1. W (Im-3m, no. 229), ordered substitutional alloy with Mo occupying 1/16 of the W sites, neutral W₁₅Mo supercell, space group Pm-3m, uniaxial tension along [100], transverse stresses relaxed: r²SCAN d(W–W) (most elongated W–W bond, tensile strain ε = 12.5%) 3.570 angstrom, d(W–W) (most elongated W–W bond, tensile strain ε = 15%) 3.663 angstrom, d(W–W) (most elongated W–W bond, tensile strain ε = 17.5%) 3.746 angstrom, d(W–W) (most elongated W–W bond, tensile strain ε = 20%) 3.830 angstrom